Calculated properties

| crystal | symmetry | case | method | remark | result |
|---|---|---|---|---|---|
| rhombohedral Pt3SSe2Te3 | R3, No. 146 | - | PET-OMat-S (machine-learned potential) | doubtful: it includes the strain energy of another functional's geometry | E_f -0.37 eV/atom |
| triclinic bismuth sulfide BiS2 | P-1, No. 2 | - | rVV10 | without LO-TO splitting | maximum zone-center phonon frequency (no LO-TO splitting) 425 cm⁻¹ |
| tetragonal strontium aluminum sulfide SrAl2S4 | I422, No. 97 | - | SG4 | - | elastic stiffness coefficient c33 126.8 GPa; elastic stiffness coefficient c44 25.40 GPa; Poisson's ratio (Hill) 0.237; polycrystalline longitudinal elastic wave velocity vl 5.065 km s⁻¹; transverse elastic wave velocity in the polycrystal 2.974 km s⁻¹; θD from elastic constants 346.8 K |
| orthorhombic AlIn4N3Sb2 | Imm2, No. 44 | - | HSE06 | - | near-Fermi-level density of states (DOS, window half-width ≈ 0.2 eV) 0.155 states/eV per atom |
| cubic barium gold phosphide Ba2AuP | Fm-3m, No. 225 | - | r2SCAN | - | volume 30.6 Å³/atom |
| CaYPd6Au4 | Immm | - | MACE-MPA-0 (machine-learned potential) | - | bulk modulus 111 GPa |
| monoclinic BrHSeTl2 | P2_1/m, No. 11 | - | DSH | - | calculated band gap Eg 2.70 eV |
| rhombohedral potassium aluminum sulfide KAlS2 | R-3m, No. 166 | - | PBEsol | - | effective mass of electrons 0.40 m₀ |
| cubic Ba2CrO6Sb | Fm-3m, No. 225 | - | HISS | - | effective mass of electrons 0.52 m₀ |
| Ti2AgCu | P4mm | on the lattice of Hf2AgCu | r2SCAN | without LO-TO splitting | maximum zone-center phonon frequency (no LO-TO splitting) 244 cm⁻¹ |
| monoclinic As2NaO7Y | C2, No. 5 | -2% uniaxial strain along [100] | HSE06 | - | calculated Eg (direct) 5.898 eV |
| Ag2ZnPbSe4 | I-4 | - | r2SCAN | - | ρ 6.151 g/cm^3; mean NN distance 2.531 Å; unit-cell parameter a 6.086 Å; lattice constant c 11.72 Å; avg. NN distance at the Se site (4 neighbors) 2.606 Å |